DFT results

Formula, Space group, Theory, Remark, Energy of mixing from Bi2Sb2STe5 and Bi2Sb2SSe5 in the Pm structure [meV/atom]
Bi2Sb2STe2Se3, "Pm, No. 6", PBE+D3, doubtful: it includes the strain energy of another functional's geometry, 9.062